When Ca4Ru (Ibam) is calculated with r2SCAN+rVV10, the states at the Fermi level per eV per atom of its element (Ca 3d) is 0.50 and the states at the Fermi level per eV per atom of its element (Ru 4d) is 0.66. We ran DFT (r2SCAN) on MgAg2Au2Ga (Pmc21) and found that its states at the Fermi level per eV per atom of its element (Ag 4d) is 0.043, its states at the Fermi level per eV per atom of its element (Au 5d) is 0.071, its states at the Fermi level per eV per atom of its element (Ga 4s) is 0.095 and its states at the Fermi level per eV per atom of its element (Ga 4p) is 0.45. We ran DFT (r2SCAN) on Ti6Co2Rh (Immm) and found that its states at the Fermi level per eV per atom of its element (Ti 3d) is 0.95, its states at the Fermi level per eV per atom of its element (Co 3d) is 0.47 and its states at the Fermi level per eV per atom of its element (Rh 4d) is 0.17. When ErAgSi (P-62m) is calculated with DFT (r2SCAN), the states at the Fermi level per eV per atom of its element (Er 5d) is 0.23, the states at the Fermi level per eV per atom of its element (Ag 4d) is 0.023 and the states at the Fermi level per eV per atom of its element (Si 3p) is 0.10. When La2PTe (R-3m) is calculated with r2SCAN+rVV10, the states at the Fermi level per eV per atom of its element (La 5d) is 0.68, the states at the Fermi level per eV per atom of its element (La 4f) is 0.095, the states at the Fermi level per eV per atom of its element (P 3p) is 0.060, the states at the Fermi level per eV per atom of its element (Te 5s) is 0.002 and the states at the Fermi level per eV per atom of its element (Te 5p) is 0.077. We ran DFT (r2SCAN) on YNi4P2 (R-3m) and found that its states at the Fermi level per eV per atom of its element (Y 4d) is 0.41, its states at the Fermi level per eV per atom of its element (Ni 3d) is 0.70 and its states at the Fermi level per eV per atom of its element (P 3p) is 0.34. We ran DFT (r2SCAN) on Ba2Ir2InSn3 (Cm) and found that its states at the Fermi level per eV per atom of its element (Ba 5d) is 0.43, its states at the Fermi level per eV per atom of its element (Ir 5d) is 0.56, its states at the Fermi level per eV per atom of its element (In 5s) is 0.059, its states at the Fermi level per eV per atom of its element (In 5p) is 0.42, its states at the Fermi level per eV per atom of its element (Sn 5s) is 0.045 and its states at the Fermi level per eV per atom of its element (Sn 5p) is 0.42. We ran DFT (r2SCAN) on Mg2RhPt9 (P4/mmm) and found that its states at the Fermi level per eV per atom of its element (Rh 4d) is 1.36 and its states at the Fermi level per eV per atom of its element (Pt 5d) is 0.91. We ran r2SCAN+U on Mn2O3F (C2) and found that its states at the Fermi level per eV per atom of its element (Mn 3d) is 0.29, its states at the Fermi level per eV per atom of its element (O 2p) is 0.10 and its states at the Fermi level per eV per atom of its element (F 2p) is 0.052. We ran DFT (r2SCAN) on LaPdPtIn (P-6m2) and found that its states at the Fermi level per eV per atom of its element (La 5d) is 0.52, its states at the Fermi level per eV per atom of its element (La 4f) is 0.071, its states at the Fermi level per eV per atom of its element (Pd 4d) is 0.14, its states at the Fermi level per eV per atom of its element (Pt 5d) is 0.16, its states at the Fermi level per eV per atom of its element (In 5s) is 0.047 and its states at the Fermi level per eV per atom of its element (In 5p) is 0.59. We ran DFT (r2SCAN) on Ni6Cu5Sb (P2/m) and found that its states at the Fermi level per eV per atom of its element (Ni 3d) is 0.66, its states at the Fermi level per eV per atom of its element (Cu 3d) is 0.15, its states at the Fermi level per eV per atom of its element (Sb 5s) is 0.044 and its states at the Fermi level per eV per atom of its element (Sb 5p) is 0.27. When GdNi12B6 (Cmc21) is calculated with DFT (r2SCAN), the states at the Fermi level per eV per atom of its element (Gd 5d) is 0.46, the states at the Fermi level per eV per atom of its element (Gd 4f) is 0.030, the states at the Fermi level per eV per atom of its element (Ni 3d) is 0.48 and the states at the Fermi level per eV per atom of its element (B 2p) is 0.24. When Ta3W (Cmcm) is calculated with DFT (r2SCAN), the states at the Fermi level per eV per atom of its element (Ta 5d) is 0.81 and the states at the Fermi level per eV per atom of its element (W 5d) is 0.59. When ScZrAg (C2/m) is calculated with DFT (r2SCAN), the states at the Fermi level per eV per atom of its element (Sc 3d) is 0.67, the states at the Fermi level per eV per atom of its element (Zr 4d) is 0.62 and the states at the Fermi level per eV per atom of its element (Ag 4d) is 0.029. When BaLaAu2Sb2 (P63/mmc) is calculated with r2SCAN+rVV10, the states at the Fermi level per eV per atom of its element (Ba 5d) is 0.33, the states at the Fermi level per eV per atom of its element (La 5d) is 0.87, the states at the Fermi level per eV per atom of its element (La 4f) is 0.052, the states at the Fermi level per eV per atom of its element (Au 5d) is 0.089, the states at the Fermi level per eV per atom of its element (Sb 5s) is 0.004 and the states at the Fermi level per eV per atom of its element (Sb 5p) is 0.24. When RbGdCuS3 (Cmcm) is calculated with r2SCAN+rVV10, the states at the Fermi level per eV per atom of its element (Gd 5d) is 0.071, the states at the Fermi level per eV per atom of its element (Gd 4f) is 0.019, the states at the Fermi level per eV per atom of its element (Cu 3d) is 0.92 and the states at the Fermi level per eV per atom of its element (S 3p) is 0.61.